## Cd2HgMg2SeTe4 in Cm, No. 8
MACE-MPA-0+D3(BJ) (machine-learned potential) results
incompressibility: 39 GPa

## CoFe3MnNiPd2 in C2/m, No. 12
GGA-PBEsol results
incompressibility: 168 GPa